Simulation summary

At the r²SCAN+rVV10 level, a two-dimensional structure of monoclinic LuVAs<sub>2</sub>Cl<sub>2</sub> in Pm (2 layers) (remark: doubtful) shows an E<sub>vac</sub> − E<sub>VBM</sub> of 5.73 eV. At the DFT-PBEsol level, the (11-20) facet of trigonal MgGeN<sub>2</sub> (magnesium germanium nitride) in P3m1 (4.8 Å film) shows an E<sub>vac</sub> − E<sub>VBM</sub> of 5.28 eV.